Simulation summary

| crystal | space group | functional | cell volume per atom [Å3/atom] |
|---|---|---|---|
| LiCuSc2Te4 | I-42m, #121 | HSE06 | 32.1 |
| HfPtS2Se2 | P3m1, #156 | LDA | 20.5 |